DFT results

Within PBE0, AgAl2LiSe8Sn2 in Imm2, #44 is found to have a calculated band gap of 1.6 eV.